Task: estimate the HSE06+D3(BJ) result for a neutral Sn vacancy defect (site 1 of 2) in Mg3Sn2ZnO6 (Pm, #6) (24-atom host supercell, chemical potentials taken from the elemental phases) (remark: doubtful: it includes the strain energy of another functional's geometry).
Answer: E_f 1.90 eV

Task: estimate the N12 result for a neutral Cu vacancy in BaCuN (P42/mmc) (24-atom cell, from the pure elements).
Answer: E_f 0.93 eV

Q: What does SevenNet-0 (machine-learned potential) give for a neutral Si vacancy defect in Zr3C2Si (P6_3/mmc, #194) (36-atom host supercell, chemical potentials taken from the elemental phases)?
A: The E_f is 1.63 eV.

Task: estimate the BEEF-vdW result for the neutral Pd self-interstitial in Ti4PdS8 (C2/m, #12) (26-atom host supercell, chemical potentials taken from the elemental phases) (remark: doubtful: it includes the strain energy of another functional's geometry).
Answer: E_f 0.24 eV

Q: What does MACE-MPA-0 (machine-learned potential) give for a neutral C interstitial in ZrNb2N3 (R32, #155) (48-atom host supercell, chemical potentials taken from the elemental phases)?
A: The E_f is 4.11 eV.

Task: estimate the LAK result for a neutral Ga vacancy defect (site 4 of 4) in Ga4Al3AsSb6 (P1, #1) (42-atom host supercell, chemical potentials taken from the elemental phases) (remark: doubtful: it includes the strain energy of another functional's geometry).
Answer: E_f 2.33 eV

Q: What does PET-OMat-S (machine-learned potential) give for neutral antisite Mg on the La sublattice in Mg6LaCu2 (P4/mmm, #123) (72-atom host supercell, chemical potentials taken from the elemental phases)?
A: The E_f is 1.40 eV.

Q: What does r2SCAN+SOC give for a neutral Sc vacancy defect in ScTi2Ru3 (P4/mmm, #123) (54-atom host supercell, chemical potentials taken from the elemental phases) (remark: doubtful: it includes the strain energy of another functional's geometry)?
A: The E_f is 4.45 eV.

Q: What does DFT-r2SCAN give for a neutral Na vacancy defect (site 2 of 2) in Na2CdSnCl6 (R3, #146) (40-atom host supercell, chemical potentials taken from the elemental phases)?
A: The E_f is 4.01 eV.

Q: What does DFT-HSE06 give for a neutral Se vacancy defect in Mg2SeTe (R3m, #160) (52-atom host supercell, chemical potentials taken from the elemental phases)?
A: The E_f is 4.49 eV.

Q: What does DFT-r2SCAN give for neutral antisite As on the In sublattice (site 2 of 2) in In2Al5As7 (Cm, #8) (42-atom host supercell, chemical potentials taken from the elemental phases)?
A: The E_f is 2.03 eV.

Q: What does AM05 give for a neutral La vacancy defect (3-fold site) in La8As5P (I-4, #82) (28-atom host supercell, chemical potentials taken from the elemental phases) (remark: doubtful: it includes the strain energy of another functional's geometry)?
A: The E_f is 2.09 eV.

Task: estimate the DFT (LDA) result for a neutral Y vacancy defect (next to 4 Pd and 4 Zn) in Y3Pd2Zn (P-3m1, #164) (36-atom host supercell, chemical potentials taken from the elemental phases) (remark: doubtful: it includes the strain energy of another functional's geometry).
Answer: E_f 2.12 eV

Task: estimate the PET-OMat-S (machine-learned potential) result for the neutral Ti self-interstitial in TiSi7C8 (Cm, #8) (64-atom host supercell, chemical potentials taken from the elemental phases).
Answer: E_f 2.88 eV

Task: estimate the vdW-DF2 result for a neutral Sc vacancy defect (next to 2 Al, 4 In and 6 Sc) in Sc5In2Al (I4/mmm, #139) (32-atom host supercell, chemical potentials taken from the elemental phases) (remark: doubtful: it includes the strain energy of another functional's geometry).
Answer: E_f 0.85 eV

Q: What does DFT-HSE06 give for the neutral Al self-interstitial in In3Al3PAs5 (R3, #146) (24-atom host supercell, chemical potentials taken from the elemental phases) (remark: doubtful: it includes the strain energy of another functional's geometry)?
A: The E_f is 2.86 eV.

Task: estimate the r2SCAN+D3(BJ) result for neutral antisite S on the Cu sublattice in CuS2 (R-3m, #166) (24-site supercell, μ_Cu at the Cu-rich limit).
Answer: E_f 3.07 eV

Task: estimate the DFT-r2SCAN result for a neutral W vacancy defect in Nb2WMo3 (Cmmm, #65) (36-atom host supercell, chemical potentials taken from the elemental phases).
Answer: E_f 4.56 eV

Q: What does rVV10 give for a neutral Hf vacancy defect (next to 6 Se) in Hf3Zr2S6Se4 (P3m1, #156) (45-atom host supercell, chemical potentials taken from the elemental phases) (remark: doubtful)?
A: The E_f is 6.81 eV.

Q: What does PET-MAD-S 1.6 (machine-learned potential) give for a neutral vanadium vacancy defect (site 1 of 2) in V2W (P6_3/mmc, #194) (36-site supercell, μ_V at the V-rich limit)?
A: The E_f is 1.90 eV.

Task: estimate the PET-MAD-S 1.6 (machine-learned potential) result for a neutral Se interstitial in Hg6SSe5 (Cm) (24-atom cell, from the pure elements).
Answer: E_f 0.94 eV

Task: estimate the DFT-r2SCAN result for a neutral Sc vacancy defect in Sc2GaAl2N5 (R-3m, #166) (40-atom host supercell, chemical potentials taken from the elemental phases).
Answer: E_f 9.21 eV

Q: What does DFT-PBEsol give for a neutral In vacancy defect (site 1 of 3) in Pd6CuIn5 (C2/m, #12) (24-atom host supercell, chemical potentials taken from the elemental phases) (remark: doubtful)?
A: The E_f is 1.86 eV.

Q: What does DFT-PBEsol give for a neutral Au vacancy defect in Ta3Au2 (I4/mmm, #139) (25-site supercell, μ_Ta at the Ta-rich limit)?
A: The E_f is 1.52 eV.